Calculated properties

Within DFT (r2SCAN), Zn7Ag6 in R-3m is found to have an interband ε2 (0.5 eV) of 84, an interband ε2 (0.75 eV) of 62, an interband ε2 (1 eV) of 40, an interband ε2 (1.25 eV) of 38, an interband ε2 (1.5 eV) of 44 and an interband ε2 (2 eV) of 25.

InAg6Ba2 in P-3m1 was studied in DFT (r2SCAN), where its interband ε2 (0.5 eV) equals 63, its interband ε2 (0.75 eV) equals 40, its interband ε2 (1 eV) equals 32, its interband ε2 (1.25 eV) equals 26, its interband ε2 (1.5 eV) equals 21 and its interband ε2 (2 eV) equals 15.

Within DFT (r2SCAN), AuCu3-type Sn3Pr is found to have an interband ε2 (0.5 eV) of 90, an interband ε2 (0.75 eV) of 38, an interband ε2 (1 eV) of 39, an interband ε2 (1.25 eV) of 42, an interband ε2 (1.5 eV) of 35 and an interband ε2 (2 eV) of 21.

Within DFT (r2SCAN), GaPtScGe in Amm2 is found to have an interband ε2 (3 eV) of 16 and an interband ε2 (5 eV) of 9.9.

HfTi3Mn2 in P4/mmm was studied in DFT (r2SCAN), where its interband ε2 (0.5 eV) equals 75, its interband ε2 (0.75 eV) equals 54, its interband ε2 (1 eV) equals 38, its interband ε2 (1.25 eV) equals 22, its interband ε2 (1.5 eV) equals 17 and its interband ε2 (2 eV) equals 14.

Within DFT (r2SCAN), RhLa2Si2 in C2/m is found to have an interband ε2 (3 eV) of 13 and an interband ε2 (5 eV) of 8.7.

Within DFT (r2SCAN), Ga4CuRhY2 in Amm2 is found to have an interband ε2 (3 eV) of 14 and an interband ε2 (5 eV) of 9.3.

Co4TaHf in F-43m was studied in DFT (r2SCAN), where its interband ε2 (3 eV) equals 22 and its interband ε2 (5 eV) equals 7.0.